DFT results

When V₅B₂Si (Fmmm, no. 69) is calculated with TPSS, the DOS within ~0.4 eV of EF is 0.469 states/eV per atom.
We ran DFT (PBEsol) on Ba substituting for Cs in CsMn2P2 (I4/mmm) (1 in 5) and found that its DOS within ~0.4 eV of EF is 0.696 states/eV per atom, its spin polarization around the Fermi energy is -56.36 %, its total magnetization of the cell is 16.84 μ_B and its highest spin magnetic moment among all atomic sites is 1.736 μ_B.